Simulation summary

When a (0 0 1) slab of yttrium platinum sulfide Y4PtS2 (Cmcm) (S-terminated, with Y and S beneath and, on the other side, Y-terminated, with YPt beneath) is calculated with r2SCAN meta-GGA, the mean surface energy is 1.11 J/m² and the mean tensile surface stress averaged over directions is 0.0 N/m.

We ran r2SCAN meta-GGA on a (1 1 0) slab of tantalum nitride Ta4N5 (I4/m) (N-terminated, with Ta beneath and, on the other side, TaN-terminated, with TaN beneath) and found that its mean surface energy is 2.32 J/m² and its mean tensile surface stress averaged over directions is 3.0 N/m.

When a (0 0 1) slab of SiTe2 (silicon ditelluride) (I-42d) (terminated by 2 Te, with Si beneath and, on the other side, Si-terminated, with 2 Te beneath) is calculated with r2SCAN+rVV10, the mean surface energy is 0.63 J/m², the filled surface states above valence top is 0.17 eV, the empty surface states below conduction bottom is 0.53 eV and the mean tensile surface stress averaged over directions is 0.7 N/m.

When a (1 0 1) slab of erbium titanium germanide ErTiGe (P4/nmm) (Er-terminated, with Er beneath and, on the other side, Ti-terminated, with 2 Ge beneath) is calculated with r2SCAN meta-GGA, the mean surface energy is 1.78 J/m² and the mean tensile surface stress averaged over directions is 0.7 N/m.

We ran r2SCAN meta-GGA on the (101) surface of AgGaSeS (I212121) (ending in Se over Ga and, on the other side, ending in Ag over S) and found that its mean surface energy is 0.42 J/m² and its mean tensile surface stress averaged over directions is 0.0 N/m.

When a (1 1 0) slab of L12 Mn3Ir (Pm-3m) (terminated by 2 Mn, with MnIr beneath and, on the other side, MnIr-terminated, with 2 Mn beneath) is calculated with r2SCAN meta-GGA, the mean surface energy is 2.18 J/m² and the mean tensile surface stress averaged over directions is 1.2 N/m.

We ran r2SCAN meta-GGA on the (001) surface of NdRh2Si2 (I4/mmm) (ending in Nd over Si and, on the other side, ending in Si over 2 Rh) and found that its mean surface energy is 1.53 J/m² and its mean tensile surface stress averaged over directions is 0.5 N/m.

When a (1 0 0) slab of ordered Cd0.5Zn0.5Te (P-4m2) (CdTe-terminated, with ZnTe beneath and, on the other side, ZnTe-terminated, with CdTe beneath) is calculated with r2SCAN+rVV10, the mean surface energy is 0.39 J/m² and the mean tensile surface stress averaged over directions is 0.3 N/m.

We ran r2SCAN meta-GGA on the (103) surface of V3Au2 (I4/mmm) (ending in V over V and Au and, on the other side, ending in V over Au) and found that its mean surface energy is 1.80 J/m² and its mean tensile surface stress averaged over directions is 1.4 N/m.

We ran r2SCAN meta-GGA on a (0 0 1) slab of ytterbium rhodium germanide YbRh2Ge2 (I4/mmm) (Yb-terminated, with Ge beneath and, on the other side, Ge-terminated, with 2 Rh beneath) and found that its mean surface energy is 1.21 J/m² and its mean tensile surface stress averaged over directions is 0.1 N/m.

When the (101) surface of Ca2Mn3CuGe4 (P-4m2) (ending in half a plane of Ca over MnCu and, on the other side, ending in half a plane of Ca over 2 Mn) is calculated with r2SCAN meta-GGA, the mean surface energy is 1.25 J/m² and the mean tensile surface stress averaged over directions is -0.2 N/m.

When the (100) surface of Ca2MnPt3Ge4 (P-4m2) (ending in CaMnPtGe2 over CaPt2Ge2 and, on the other side, ending in CaPt2Ge2 over CaMnPtGe2) is calculated with r2SCAN meta-GGA, the mean surface energy is 1.03 J/m² and the mean tensile surface stress averaged over directions is 1.3 N/m.

We ran r2SCAN meta-GGA on a (10-11) slab of manganese iron silicide Mn3FeSi4 (R3) (Fe-terminated, with Si beneath and, on the other side, MnSi-terminated, with MnSi and Mn beneath) and found that its mean surface energy is 1.90 J/m² and its mean tensile surface stress averaged over directions is 1.6 N/m.

We ran r2SCAN meta-GGA on a (1 0 0) slab of beta-Y5Mg24 (terminated by half a layer of Mg, with Y beneath and, on the other side, terminated by half a layer of Mg, with 4 Mg beneath) and found that its mean surface energy is 0.91 J/m² and its mean tensile surface stress averaged over directions is 0.4 N/m.

When the (211) surface of La4Ge3 (I-43d) (ending in half a plane of La over La and Ge) is calculated with r2SCAN meta-GGA, the mean surface energy is 1.01 J/m² and the mean tensile surface stress averaged over directions is 0.7 N/m.

When a (0 1 1) slab of yttrium platinum selenide Y7Pt2Se2 (Imm2) (Y-terminated, with Y and Se beneath) is calculated with r2SCAN meta-GGA, the mean surface energy is 0.79 J/m² and the mean tensile surface stress averaged over directions is 1.5 N/m.